{"compound": "non-crystalline HfO2 with 6.7 surface OH groups per square nanometer", "system": "reaction O-H* + HfCpCl3 → O-HfCl3* + CpH (HfCpCl3 = trichloro(cyclopentadienyl)hafnium) at a full inhibitor layer of butanethiol (bound by BuSH + OH* → C4H9S* + H2O; 3.3 per nm²), lateral cell area: 1.19 nm²", "method": "rev-vdW-DF2//r2SCAN+rVV10", "remark": "not checked against measurements; an unconfirmed saddle; one patch of a glass that a learned potential made", "transition-state energy (relative to the separated reactants) [eV]": 0.95, "activation barrier (from the adsorbed state) [eV]": 2.09, "shift of the transition-state energy by the inhibitor (inhibited less uninhibited surface, each at its best site) [eV]": 1.86}